{"formula": "Ag1 Au1 La2 Mg4", "sg": "Amm2", "case": "substitutional aluminum on the magnesium site (next to 2 Ag, 1 Au, 5 La and 4 Mg), sublattice concentration 1/16", "xc": "HSE06", "remark": "doubtful: it includes the strain energy of another functional's geometry", "energy of substitution [eV]": -0.17}
{"formula": "D022 VPt3", "sg": "I4/mmm", "case": "substitutional scandium on the platinum site (site 2 of 2), sublattice concentration 1/27", "xc": "PBEsol", "electronic DOS in a window of about ±0.4 eV centered on the Fermi energy [states/eV per atom]": 0.892, "spin polarization near the Fermi level [%]": 19.48, "total spin moment m_s of the cell [Bohr magnetons]": 4.422, "maximum atom-resolved spin moment [Bohr magnetons]": 0.624}